Computed values

According to HISS, interstitial O₂ in a-InGaZnO₄ (remark: a learned potential made the glass; not checked against measurements, and a related check on crystals missed) has a standard deviation over sites beside voids of the effective correlation energy U of 0.48 eV.